DFT-r2SCAN predicts that an O vacancy with 2 N in place of 2 O beside it near the interface of orthorhombic Hf0.5Zr0.5O2(100) on amorphous SiO2 (at a depth of 0.3 Å in orthorhombic Hf0.5Zr0.5O2, measured from interface 1) (remark: one site in one model; the defect moves or rebonds away from this site; includes a wider rearrangement of the stack; the same calculation in HSE06 missed its lab check) has a transition level above valence band of orthorhombic Hf0.5Zr0.5O2 (+5/+3) of 0.86 eV, a transition level above valence band of orthorhombic Hf0.5Zr0.5O2 (+3/0) of 1.01 eV and a transition level above valence band of orthorhombic Hf0.5Zr0.5O2 (0/-2) of 4.45 eV. one-shot HSE06 on r2SCAN+rVV10 orbitals and geometries gives a freestanding HfO2 membrane with (112) faces and 8 cation layers, derived from the tetragonal P42/nmc polymorph (Miller indices referred to a 3.6 × 3.6 × 5.2 Å cell, NH substituted for O, 1 per 36 Å² surface cell on each side) (remark: not checked against measurements; it may have no barrier to the lower form; sensitive to the arrangement of H; only metastable; the k-mesh can miss a band edge) an electron affinity (from the bulk band edge, mean of both faces) of 0.89 eV. r2SCAN+rVV10 predicts that a C atom (in C9H22O4V; bonded to H, O and 2 C; one of 3 alike) of the adsorbed product of the step O-H* + VO(OiPr)3 → O-V(OH)(OiPr)3* on (101)-oriented α-cristobalite SiO2 with a single-silanol surface concentration of 4.9 × 10¹⁴ cm⁻² (0.61 nm⁻² coverage) (remark: the product may have lower forms) has a bond length C-H of 1.09 Å, a bond length C-O of 1.45 Å, a bond length C-C of 1.52 Å and a height above the adsorbate-free surface's top heavy atom of 2.4 Å. HSE06 on r2SCAN+rVV10 geometries gives monoclinic (P21/c) ZrO2 with Mg on 6.25% of the cation sites and Ta on 12.5% of the cation sites (stress-free, one quasi-random Zr26Ta4Mg2O64 cell) (remark: not checked against measurements) a highest filled level relative to the polar Pca21 phase's (aligned at the anions) of -0.15 eV and a lowest empty level relative to the polar Pca21 phase's (aligned at the anions) of -0.15 eV. DFT-r2SCAN gives a Ga atom (neighbours O at 1.81, 1.84 and 1.87 Å; H at 1.60 Å; nearest metal Ga at 3.04 Å; 1.6 Å from the defect) at an O vacancy holding two H (charge +2; as one H on metal and a hydroxyl; the missing O was bonded to 3 Ga; nearest metals Ga at 1.8 Å, Ga at 1.9 Å, Ga at 2.3 Å, Ga at 3.0 Å and Ga at 3.7 Å) in amorphous Ga2O3 (remark: such values missed their lab check; a learned potential made the glass) a quadrupole coupling C_Q of ⁷¹Ga of -14.4 MHz and a field-gradient asymmetry η of 0.34. r2SCAN ΔSCF gives a vacancy–Ta defect pair (v_S–Ta_W) in tungstenite (tungsten disulfide) (P63/mmc) (2H polytype, at the measured lattice, charge -1, atom: Ta with 5 S at 2.41 to 2.44 Å and 2 W at 3.04 Å, part of the defect) (remark: such values missed their lab check, which had only other elements; the frozen core may make Ta's shifts 10 to 20% too large) a core-level Ta 4f binding-energy shift (relative to Ta on W's site at charge -1) of 0.06 eV, an initial-state part of the Ta 4f shift (relative to Ta on W's site at charge -1) of 0.12 eV and a final-state (screening) part of the Ta 4f shift (relative to Ta on W's site at charge -1) of -0.06 eV. LAK on r2SCAN geometries gives an In atom (bonded to 6 O at 2.08 to 2.42 Å) in amorphous In-Ga oxide (In:Ga = 2:1) (defect-free, quenched sample 8) (remark: such values missed their lab check, which had only other elements; a learned potential made the glass) a quadrupole coupling C_Q of ¹¹⁵In of 292 MHz. r2SCAN+rVV10//rev-vdW-DF2 predicts that the decomposition of adsorbed Rh(Me-amd)(CO)2 into Rh(CH3NC(CH3)NCH2)(CO)2* plus H* on rhodium ((111) facet) preloaded with 11.4 Al per square nanometre (1.57 nm² cell, Me-amd: N,N'-dimethylacetamidinate) (remark: the same calculation in rev-vdW-DF2 missed its lab check on clean surfaces' barriers; the layer has a lower arrangement that the search missed; the surface itself rearranges; the search may have missed a lower arrangement of the layer; the slab's lower magnetic state isn't used) has an energy of the transition state relative to the gas-phase reactant of -3.25 eV. r2SCAN+rVV10//rev-vdW-DF2 predicts that the reaction Ir(EtCp)(chd)* → Ir(chd)* + (EtCp)* on Ir(211) precovered with 1.6 (EtCp) per nm² (1.82 nm² cell, chd: 1,3-cyclohexadiene) (remark: the same calculation in rev-vdW-DF2 missed its lab check on clean surfaces' barriers; an adsorbate's ring lies on the surface, and has nearly left its metal; the barrier may be far too high, as the path may not begin at the reactant's lowest pose) has an activation barrier from the adsorbed reactant of 0.81 eV. r2SCAN + harmonic transition-state theory predicts that an In dangling bond (back-bonded to two As and one O) near the HfO2/In-terminated InAs(001) interface (0.3 Å into the InAs from interface 1, the upper cation-terminated (001) face of InAs against HfO2, total charge +1, reaction: In-H → bare In + H in a nearby bond) (remark: one path at one site in one model; the bonds that change differ from those named; only H's modes are counted, with one too many at the saddle; no tunnelling; not checked against measurements) has a kinetic isotope effect on the reverse rate, hydrogen over deuterium (at 125 °C) of 1.1 and a kinetic isotope effect on the reverse rate, hydrogen over deuterium (at 400 °C) of 1.1. DFT-HSE06 gives a La–Ge defect pair (La_Al–Ge_Al) in alpha-alumina (charge +2, spin 1/2, about C1 symmetry, nucleus: O with 4 Al at 1.86 to 1.98 Å, 2.57 Å from the atom with the most spin) a net p spin on the atom (in its PAW sphere) of 0.025 electrons. DFT-r2SCAN predicts that Cd on Zn's site at the perfect screw dislocation in ZnTe (F-43m) (Burgers vector 1/2⟨110⟩, line along ⟨110⟩, lowest core structure found, one defect per 17.3 Å of line) (remark: this method missed its lab check in Si) has a binding energy to the dislocation (positive if they attract, charge 0) of 0.21 eV. TASK on r2SCAN geometries predicts that MgZnO2, Pmc2₁ phase, with 6.25% of Zn replaced by Ga (1.3 × 10^21 cm^-3) (non-SOC calculation, ordered alloy host at its undoped r2SCAN lattice constants, periodic neutral impurity array) (remark: not checked against measurements) has a number of free electrons per dopant of 1. DFT-r2SCAN gives a H–C defect pair (H_i–C_As) in aluminum arsenide (charge -2, C2v symmetry, local vibrational mode: the 3rd highest of 14, a bend or wag of H across its bonds to Al and Al) an isotope shift of the harmonic wavenumber (D in place of the defect's H) of -237.0 cm-1, a harmonic H/D wavenumber ratio (D in place of the defect's H) of 1.419 and an isotope shift of the harmonic wavenumber (¹³C in place of ¹²C at the defect's C) of -0.9 cm-1. HSE06 on r2SCAN+rVV10 geometries predicts that cubic zinc-blende GaN with 8.33% of the cations substituted by Fe (fully relaxed Ga44Fe4N48 supercell, one special quasi-random structure) (remark: not checked against measurements; an electronic state is unsure) has a highest filled level relative to the wurtzite phase's (aligned at the anions) of 0.08 eV and a lowest empty level relative to the wurtzite phase's (aligned at the anions) of -0.32 eV. rev-vdW-DF2 predicts that HCO adsorbed on I-precovered Mo(321) with 5.4 I atoms per nm² (surface cell area 1.11 nm²) (remark: this method missed its lab check on clean surfaces) has a formation energy (against CH4(g), H2O(g) and H2(g)) of 1.01 eV and a change in adsorption energy from the clean surface (positive if weaker) of 0.83 eV.